DFT results

- K4ZnO3 [P-1]: r²SCAN electron effective mass me* at 9° to [01−1] 0.43 m_e, electron effective mass me* at 19° to [111] 0.45 m_e, electron effective mass me* at 13° to [1−10] 0.48 m_e